DFT results

## SiO2 on Si(110), Si atom (bonded to 1 O at 1.61 Å and 2 Si at 2.25 to 2.29 Å; 4.4 Å from the defect's centre; 1.2 Å into the Si from the interface) at a Si vacancy (charge +1; spin moment 1 μB; 1.0 Å into the Si from the interface) in a stack
HSE06 hybrid DFT results
remark: one small model of the interface; atoms move off their sites
Si IAO charge (ground state): 0.81 e